{"formula": "As substituting for Si at the Σ3 (112)[11̄0] symmetric tilt boundary in fluorite CoSi₂", "case": "lowest-energy site, one solute atom per 1.04 nm²", "xc": "DFT (r2SCAN)", "nearest Co neighbour distance from the As solute [Å]": 2.29, "nearest Si neighbour distance from the As solute [Å]": 2.59, "Bader partial charge of the As impurity atom [e]": -0.27, "Voronoi volume of the As solute [Å3]": 16.6}